Computed values

1. Pb2SnSTeSe (Cm): r²SCAN (remark: doubtful: it includes the strain energy of another functional's geometry) E_mix (ref. Pb2SnSTe2 and Pb2SnSSe2, both P3m1) 12.00 meV/atom